DFT results

When CeVOTe2 (C2/m) is calculated with r2SCAN, the g(EF) is 0.64 per eV per atom.